Compound, Space group, Case, Theory, Remark, Ionization potential [eV]
alpha-platinum dioxide, P63mc, "two-dimensional crystal, 2 layers thick", HSE06@PBE, -, 8.12
SnGeSe4, C2/m, "sheet, 1 layer", PBE+D3(BJ), -, 5.69
Ga6Te3SeS2, -, "neutral Te-on-S antisite (Te_S) in a sheet, calculated in a cell of 36 atoms", PW91, doubtful, 5.16
SnBiSbTe4, R3m, "two-dimensional crystal, 1-layer", DFT-LDA, -, 5.09
Na2CuF4(010) surface, P21/c, 4.6-Å-thick slab, PBE+D4, -, 5.90
WMoS3Se, Cm, "two-dimensional crystal, 1-layer", r2SCAN+D3(BJ), doubtful, 6.06
chalcopyrite CuGaSe2, I-42d, "(110) surface, 9.9 Å film", DFT (PBE), -, 5.14
ordered Hg0.5Zn0.5S(10-10) surface, P63mc, 6.8-Å-thick slab, HSE06 hybrid DFT, -, 6.10
B3 aluminum phosphide(110) surface, -, 11.6-Å-thick slab, DFT (PBE), -, 5.73
CdO (cadmium oxide), P42/mnm, "(001) face, 5.4-Å-thick slab", r2SCAN+rVV10, -, 5.61
ordered In0.5Al0.5Se, -, two-dimensional crystal, r2SCAN meta-GGA, doubtful, 6.46
ordered InSe0.5S0.5, -, "substitutional Sb on the S site (Sb_S) in a sheet, x_Sb = 11.1%", DFT (PBEsol), doubtful, 5.86
ordered InTe0.5Se0.5, R3m, "two-dimensional crystal, 2 layers thick", PBE+D3, doubtful, 5.07
AgAlTe2 (silver aluminum telluride), R-3m, "(11-20) face, 4.1-Å-thick slab", DFT (PBE), -, 5.57
BiScSb2Se2Te4, -, two-dimensional crystal, DFT (PBE), doubtful, 5.42
CdPSe3, R-3, "two-dimensional crystal, 2 layers thick", r2SCAN+D3(BJ), -, 5.90